DFT results

compound & space group & system & method & remark & result \\
\hline
a-Si$_{3}$N$_{4}$ with 4.3 NH$_{2}$/nm² and 4.3 NH/nm² & - & reaction N-H* + WF6 → N-WF5* + HF at a full inhibitor layer of acetic acid (bound by AcOH + NH2* → C2H3O2* + NH3; 4.3 per nm²), A = 1.16 nm², P = 10 Pa & transition-state theory on HSE06-D3(BJ)//r²SCAN+rVV10 & not checked against measurements; its edge-sharing tetrahedra may be unusually reactive; one patch of a glass that a learned potential made; the slab has a lower form; with estimated vibrations & Arrhenius activation energy of the reaction from the adsorbed state (400 °C) 1.17 eV; log10 of the rate constant of the reaction from the adsorbed state in s⁻¹ (400 °C) 2.6; log10 of the reverse rate constant in s⁻¹ (400 °C) 1.8; Arrhenius activation energy of desorption of the gaseous product (400 °C) 0.32 eV; log10 of the rate constant of desorption of the gaseous product in s⁻¹ (400 °C) 12.9; log10 of the reaction probability per collision (400 °C) -10.1 \\
cation-codoped polar orthorhombic HfO$_{2}$ containing Y (6.25% of cation sites) and Nb (6.25% of cation sites) & - & fully relaxed Hf$_{28}$Y$_{2}$Nb$_{2}$O$_{64}$ supercell, one special quasi-random structure & r²SCAN+rVV10 & not checked against measurements & calculated band gap (counting any defect levels) 3.5 eV \\
amorphous InGaZnO_x (In/Ga/Zn molar ratio 1/4/1) & - & Ga atom (bonded to 4 O; 3.90 Å from the defect) at interstitial H (charge -1; as H on metal; nearest metals Ga at 1.5 Å, Zn at 1.7 Å, Ga at 2.9 Å, Ga at 3.3 Å and Ga at 3.4 Å) & LAK on r²SCAN geometries & such values missed their lab check; a learned potential made the glass; usually not the lowest form at this charge; the sign means little, as η is near 1 & quadrupole coupling C_Q of ⁷¹Ga 21.5 MHz \\
zinc-blende SiGe & F-43m & interstitial H, an ordered alloy, net spin 1 μB at charge 0 and 0 μB at charge -1 & HSE06 & one charge is never the lowest (negative U); such values missed their lab check & emission width at 0 K (electron capture at charge 0) 0.12 eV \\
unpassivated Si(111)-2×2 surface with silicon adatoms & - & reaction SiH2Cl2(g) → SiHCl2* + H* (dissociative adsorption; SiHCl2 goes to the Si adatom and H to the Si rest atom) at an adatom and the nearest rest atom (bare Si and bare Si), 1.54 nm² slab cell & transition-state theory on r²SCAN+rVV10 & this method missed its lab check on barriers & log10 of the rate of crossing the barrier in s⁻¹ (from the gas at 1 Torr, per free site, 400 °C) -0.2; log10 of the rate of crossing the barrier in s⁻¹ (from the gas at 1 Torr, per free site, 600 °C) 0.3; log10 of the rate of crossing the barrier in s⁻¹ (from the gas at 1 Torr, per free site, 800 °C) 0.7; log10 of the rate of crossing the barrier in s⁻¹ (from the gas at 1 Torr, per free site, 1000 °C) 1.0; log10 of the rate constant of crossing the barrier in s⁻¹ (from the adsorbed state, 400 °C) 7.9; log10 of the rate constant of crossing the barrier in s⁻¹ (from the adsorbed state, 600 °C) 8.9 \\
O-vacancy defect in an a-In-Ga-O film composition of In:Ga = 1:5 (atomic) & - & averaged over the O sites of 1 In + 3 Ga type & r²SCAN & a learned potential made the glass; not checked against measurements & energy relative to the average O site (charge +2) -0.36 eV \\
gas-phase DEA channel SiCl$_{2}$(SH) + e⁻ → SiCl$_{2}$ + SH⁻ & - & - & r²SCAN-D4//ωB97X-D3(BJ) & not checked against measurements & thermochemical threshold energy at 0 K 0.06 eV \\
Mo(110) slab with a p(2×1) array of O adatoms in threefold-coordinated hollows (½ monolayer) & - & O atom (in OH; bonded to H, and to 3 Mo of the surface; one of 2 alike) of reacted H2O2 (split into 2 × OH (on Mo)), adsorbate coverage of 0.89 per nm² & r²SCAN ΔSCF on r²SCAN+rVV10 geometries & not checked against measurements; other products may be lower & core-level O 1s binding-energy shift (relative to O bonded to H and O in gaseous H2O2, after adding the adsorbate-free surface's work function) -3.67 eV; initial-state part of the O 1s shift (relative to O bonded to H and O in gaseous H2O2, after adding the adsorbate-free surface's work function) 0.52 eV; final-state (screening) part of the O 1s shift (relative to O bonded to H and O in gaseous H2O2, after adding the adsorbate-free surface's work function) -4.19 eV \\
wurtzite Al0.67Sc0.33N with Mg on 4.17% of the cation sites and Si on 4.17% of the cation sites & - & stress-free, one quasi-random Al28Sc16Si2Mg2N48 cell & LDA & the same calculation in r2SCAN+rVV10 missed its lab check & electromechanical coupling kt² 26.3 % \\
missing O atom at the (010) 180° domain wall of ferroelectric orthorhombic Hf$_{0.5}$Zr$_{0.5}$O$_{2}$ (space group Pca2₁) & - & Pbca-like DW, reversed tetragonal mode, in-register polar layers, c-layered cations, q = +1, O site (CN = 4) at nonpolar parent position (0.25, 0.25, 0.25), A$_{DW}$ = 53 Å² per defect, DW motion via the through-cation-plane O path & r²SCAN on r²SCAN+rVV10 geometries & not checked against measurements & barrier for the same area of wall without the defect 0.774 eV \\
Pca2_1 ZrO$_{2}$ (111) slab in vacuum (5 cation layers) & - & polar along c, each face carrying 4 H$_{2}$O per 46 Å² surface cell & r²SCAN+rVV10 & not checked against measurements & spacing between cation layers 1 and 2 (counted from the polarization's positive face) 2.996 Å; spacing between cation layers 2 and 3 (counted from the polarization's positive face) 2.988 Å; spacing between cation layers 3 and 4 (counted from the polarization's positive face) 2.986 Å; spacing between cation layers 4 and 5 (counted from the polarization's positive face) 2.971 Å \\
BH3 adsorbed on bare NiAl(110) & - & coverage 1.08 per nm², intact & RPBE & the same calculation in r2SCAN+rVV10 missed its lab check & adsorption energy (against half a free B2H6 molecule) -0.27 eV \\
F atom transfer from adsorbed SiClF to the Si-terminated NiSi$_{2}$(111) surface, leaving SiCl* & - & - & rev-vdW-DF2 & not checked against measurements & reaction energy (each species adsorbed separately) -0.16 eV \\
gas-phase reaction Al(CH3CH(CH2)CH3)2(N(CH3)2) → Al(CH3CH(CH2)CH3)(N(CH3)2)(CH3) + CH3CHCH2 & - & - & optB88-vdW//PBE0-D3(BJ) & not checked against measurements & reaction enthalpy at 298 K 72.1 kJ/mol \\
the reaction TaI4* → TaI3* + I* on Si-terminated TaSi2(10-12) & - & - & RPBE//rev-vdW-DF2 & this method puts whole depositions too far uphill; the surface itself rearranges & reaction energy (each species adsorbed separately) -0.38 eV \\
gaseous Nb(OH)3 & - & name: trihydroxoniobium & PBE0-D3(BJ)//ωB97X-D3(BJ) & not checked against measurements & anion vertical detachment energy 0.61 eV \\
Ni in the symmetric tilt Σ3(112)/[1$\bar{1}$0] GB of fcc Cu & - & Cu substitutional site, 3.0 Å off the boundary plane, 1 solute/0.63 nm² & r²SCAN & this method missed its lab check & segregation energy from a substitutional site in bulk Cu (negative if bound) -0.02 eV \\
interstitial metal atom, Sb, in a-SiN:H with hydrogen concentration of 20 at.% & - & charge state q = +3, electron chemical potential at midgap, average over the cells' most stable sites & HSE06 on r²SCAN geometries & not checked against measurements; the glass is a bond-switching model; the guest binds to a flaw of the glass in some cells & solution energy (against a free Sb atom) 2.79 eV \\
gaseous SiFBr⁻ & - & doublet, anion of: bromofluorosilylene & ωB97X-D3(BJ) & - & harmonic wavenumber (mode 1 of 3 in ascending order) 178 cm-1; harmonic wavenumber (mode 2 of 3 in ascending order) 311 cm-1; harmonic wavenumber (mode 3 of 3 in ascending order) 708 cm-1 \\
Σ93 (825)[11-2] symmetric tilt grain boundary in fcc Rh & - & - & r²SCAN & this method missed its lab check & grain boundary energy 1.564 J/m²; excess volume per area 0.32 Å \\
bare Pt(111) & - & reaction HfCl4 → HfCl3* + Cl* at a full inhibitor layer of bis(dimethylamino)dimethylsilane (bound by SiMe2(NMe2)2 → SiC6H17N2* + ½ H2; 1.2 per nm²), less one molecule per cell,, 1.67 nm² cell & r²SCAN+rVV10 & not checked against measurements & reaction energy (from the separated reactants to the adsorbed products) -2.32 eV \\
zincite (zinc(II) oxide) & - & As$_{O}$, charge -1, atom: Zn with 3 O at 1.99 Å and 1 As at 2.28 Å, 2.3 Å from the defect & PBEsol ΔSCF on r²SCAN geometries & such values missed their lab check, which had only other elements & core-level Zn 2p binding-energy shift (relative to the perfect crystal) -0.53 eV \\
Si–Si scission by OH⁻(aq) at SiF-Si in the Si(100) cluster model (dimer backbond, H-terminated Si9 cage) & - & 3 extra explicit H2O, [etchant] = 1 M, associative pathway & LC-ωPBE-D3(BJ)/SMD//B3LYP-D4 & this method missed its lab check & Gibbs energy barrier at 25 °C (largest rise from the reactants or any minimum reached first) 43.6 kJ/mol; log10 of the Eyring rate per bond in s⁻¹ (25 °C, 1 mol/L of etchant) 5.2 \\
addition RuO$_{4}$(g) + H$_{2}$(g) → RuO$_{2}$(OH)$_{2}$(g) & - & - & transition-state theory with Eckart tunneling on PW6B95-D3(BJ)//ωB97X-D3(BJ) & not checked against measurements; may be far slower at low pressure & log10 of the rate constant in cm³ molecule⁻¹ s⁻¹ (100 °C, high-pressure limit) -19.4; log10 of the rate constant in cm³ molecule⁻¹ s⁻¹ (200 °C, high-pressure limit) -17.8; log10 of the rate constant in cm³ molecule⁻¹ s⁻¹ (300 °C, high-pressure limit) -16.7; log10 of the rate constant in cm³ molecule⁻¹ s⁻¹ (400 °C, high-pressure limit) -15.9 \\